AgBTe₂ in No. 12
functional: TM
remark: doubtful: it includes the strain energy of another functional's geometry
formation energy: 0.13 eV/atom

AlGaInSc in No. 47
functional: AM05
remark: doubtful
mean Fermi velocity: 5.978 10⁵ m/s

Ge₃O₈Pb in No. 148
functional: hybrid DFT (HSE06)
volume: 9.5 Å³/atom

CaS₃ in No. 41, -2.25% (001) biaxial strain
functional: GAM
volume: 23.2 Å³/atom